DFT results

MgYZn [P31m] was studied in vdW-DF3-opt2, where its density of states N(E) averaged over approximately EF ± 0.4 eV equals 0.752 states/eV per atom.
A neutral H interstitial in WSi2C3 [P3m1] (24-atom cell) was studied in hybrid DFT (HSE06), where its density of states N(E) averaged over approximately EF ± 0.4 eV equals 0.178 states/eV per atom.
Within DFT (r2SCAN), Fe_Pd in cubic TiPdNi₄ [F4̄3m, no. 216] (1 out of 4) is found to have a density of states N(E) averaged over approximately EF ± 0.4 eV of 0.882 states/eV per atom, a spin polarization around the Fermi energy of -38.42 %, a total spin magnetic moment of the cell of 7.837 μB and a highest spin moment of any atom of 3.419 μB.
Br_Te in tetragonal ScPd₅Te [P4/mmm, no. 123] (1 out of 4) was studied in HSEsol, where its density of states N(E) averaged over approximately EF ± 0.4 eV equals 0.278 states/eV per atom.
Si_Al (12-fold site) in monoclinic Au₇Al₅ [C2/m, no. 12] (1 out of 15) was studied in hybrid DFT (HSE06), where its density of states N(E) averaged over approximately EF ± 0.4 eV equals 0.211 states/eV per atom.
Within hybrid DFT (HSE06), Ag_Rh (site 1 of 5) in tetragonal FeIr₃Rh₁₂ [P4/mmm, no. 123] (8.33% Ag-doped) is found to have a density of states N(E) averaged over approximately EF ± 0.4 eV of 0.780 states/eV per atom, a spin polarization around the Fermi energy of -1.79 %, a total spin magnetic moment of the cell of 5.708 μB and a highest spin moment of any atom of 3.686 μB.
SnGe3 [C2/m] was studied in DFT (PBEsol) (remark: doubtful: it relaxed to a cell whose proportions differ from the given one's by over 8%), where its density of states N(E) averaged over approximately EF ± 0.4 eV equals 0.091 states/eV per atom.
Within DFT (PBEsol), Ga_Zn in tetragonal MgRhZn [I4mm, no. 107] (1 out of 9) is found to have a density of states N(E) averaged over approximately EF ± 0.4 eV of 0.298 states/eV per atom.
Within hybrid DFT (HSE06), tetragonal TiNbZn₂ [P4/mmm, no. 123] is found to have a density of states N(E) averaged over approximately EF ± 0.4 eV of 0.477 states/eV per atom.
Within DFT (LDA), Pt_Pd (4-fold site) in trigonal Pd₂Si [P31m, no. 157] (1 out of 18) is found to have a density of states N(E) averaged over approximately EF ± 0.4 eV of 0.228 states/eV per atom.
Ge substituting for Al (next to 8 Al and 4 Mg) in MgAl2 [Fddd] (1 in 16) was studied in SG4, where its density of states N(E) averaged over approximately EF ± 0.4 eV equals 0.419 states/eV per atom.
Within DFT (LDA), Se substituting for Te in kotulskite (PdTe) [P63/mmc] (1 in 16) is found to have a density of states N(E) averaged over approximately EF ± 0.4 eV of 0.518 states/eV per atom.
Pd substituting for Si in ThSi2-type YSi2 [I41/amd] (1 in 20) was studied in vdW-DF3-opt1, where its density of states N(E) averaged over approximately EF ± 0.4 eV equals 0.422 states/eV per atom.
Within hybrid DFT (HSE06), SrPt5Sb [P-1] is found to have a density of states N(E) averaged over approximately EF ± 0.4 eV of 0.481 states/eV per atom.
Mo_Mg in AlB2-type MgB₂ (1 out of 8) was studied in DFT (LDA), where its density of states N(E) averaged over approximately EF ± 0.4 eV equals 0.312 states/eV per atom.
Within HISS, P_C (next to 3 Nb and 1 Si) in trigonal ZrNb₂Si₂C₅ [P3m1, no. 156] (1 out of 20) is found to have a density of states N(E) averaged over approximately EF ± 0.4 eV of 0.166 states/eV per atom.